Computed values

| compound | symmetry | case | method | remark | result |
|---|---|---|---|---|---|
| Ta at the (10-13)[1-210] symmetric tilt grain boundary of hcp Ru | - | one segregated atom for every 0.67 nm² of boundary | DFT (r2SCAN) | this method missed its lab check | min E_seg vs. substitutional solute in bulk Ru (E_seg < 0: segregation favored) -0.58 eV |
| α-quartz SiO2 | P3221 | F on O's site next to Sn on Si's site, charge 0, spin 1/2, about C1 symmetry, nucleus: O with 1 Si at 1.61 Å and 1 Sn at 1.96 Å, 1.96 Å from the atom with the most spin | DD-PBE0 on HSE06 geometries | - | ¹⁷O hyperfine coupling (Axx + Ayy + Azz)/3 -53.3 MHz; anisotropic ¹⁷O hyperfine coupling constant b (A∥ = a + 2b) -19.3 MHz; ¹⁷O nuclear quadrupole coupling e²Qq/h -4.53 MHz; integrated spin magnetization in the atom's Voronoi volume 0.108 electrons |
| gaseous SiOI2 | - | name: diiodooxosilicon | ωB97M-V//ωB97X-D3(BJ) | - | vertical IP 10.23 eV; adiabatic ionization potential 9.88 eV |
| the second transition state in the aqueous oxidation of the Si-Ge bond of Si(OSiH3)2(GeH3)-GeH3 (a cluster model of SiGe under its native oxide) by H2O2 | - | 3 further explicit waters, etchant at 1 mol/L, multistep oxidation; at this point: Ge-O forms, Si-Ge breaks, O-O breaks and 2 H transfers | B3LYP-D4/C-PCM | - | silicon–germanium separation along the bond to the leaving group 2.549 Å; magnitude of the imaginary frequency ν‡ 333 1/cm |
| cubic diamond (carbon) | - | arsenic-vacancy complex (AsC–VC), charge +1, spin 1, about D3d symmetry, nucleus: C with 4 C at 1.54 to 1.56 Å, 2.46 Å from the atom with the most spin, mean of 6 alike | PBEsol on HSE06 geometries | - | ¹³C isotropic hyperfine parameter a_iso 2.57 MHz; axial component b of the carbon-13 hyperfine tensor (A∥ = a + 2b) 1.07 MHz; integrated spin magnetization in the atom's Voronoi volume 0.015 electrons |
| aqueous-phase [Al(H3SiO4)(OH)(H2O)4]+ | - | octahedral, singlet, ligand bound by 1 O, protonated at O ×3; ligand, in any protonation state: silicate | B3LYP-D4/C-PCM with no outer waters | - | r(Al–O_lig) 1.807 Å; aluminum–hydroxide bond length 1.781 Å; shortest Al–O(aqua) bond length 1.980 Å; length of the longest aluminum–water bond 1.997 Å |
| zincblende Si0.5Ge0.5 | - | vacant silicon site (VSi), ordered-alloy cell, N↑ − N↓ equivalent to 2 μB with defect charge -2 and 1 μB with defect charge -3 | HISS | the spin is unsure; one charge would lose its carrier to a band; this method missed its lab check | (2-/3-) defect level above the top of the valence band 1.37 eV; (2-/3-) defect level below the bottom of the conduction band -0.02 eV |
| Te-doped GaN (P63mc, 2.78% of N sites substituted, 1.2×10²¹ cm⁻³) | - | periodic neutral impurities, r2SCAN lattice of the undoped host, spin-orbit coupling neglected | TASK on r²SCAN geometries | not checked against measurements; the valence band edge is ill-defined | computed average in-gap impurity band energy relative to the VBM 0.09 eV; computed offset from the valence band maximum to the bottom of the in-gap dopant band -0.05 eV; computed E_top − E_VBM for the impurity band in the gap 0.29 eV; degree of filling of the impurity band in the forbidden gap 100 %; Te character of the in-gap impurity band 25 %; degree of localisation of the in-gap impurity band on the atoms neighbouring Te 9 % |
| gas-phase dissociation AlMe2(vinyl) → AlMe2 + C2H3 | - | - | ωB97M-V//ωB97X-D3(BJ) | not checked against measurements | bond dissociation energy at 0 K 4.01 eV |
| reaction Mo(C6H6)* → Mo(cyclo[CCHCHCHCHCH])* + H* on Mo/N-terminated β-Mo2N(001) | - | - | harmonic transition-state theory on r²SCAN+rVV10//rev-vdW-DF2 | the same calculation in rev-vdW-DF2 missed its lab check on barriers | log10(k1/s⁻¹), forward step, T = 200 °C 5.1; log10(k1/s⁻¹), forward step, T = 300 °C 6.3; log10(k1/s⁻¹), forward step, T = 400 °C 7.2; base-10 logarithm of the per-site reverse rate constant in s⁻¹ at 300 °C and unit coverages 6.6 |
| Si(001)-2×1 with adsorbed H on all spectator sites | - | band of the Ge-Si stretch of SiH3 bonded to Ge (mixed with the motion of the slab's own bonds; one mode per cell) at the reacting site after the step SiH4(g) → SiH3* + H* (at the two atoms of one dimer (bare Si and bare Ge)), slab model with a cell area of 2.4 nm² | r²SCAN+rVV10 | the product may have lower forms | harmonic frequency ω 354 1/cm; harmonic band position after H → D exchange 339 1/cm |
| neutral Br atom interacting with a neutral Hg atom in vacuum | - | lowest-energy electronic solution found, interaction potential in units of the bare nucleus–nucleus Coulomb energy | scalar-relativistic r²SCAN | not checked against measurements | screening function at r = 1.4 Å 0.00140; screening function at r = 1.5 Å 0.000967; screening function at r = 1.6 Å 0.000655; screening function at r = 1.8 Å 0.000268; screening function at r = 2 Å 7.21e-05; screening function at r = 2.2 Å -2.05e-05 |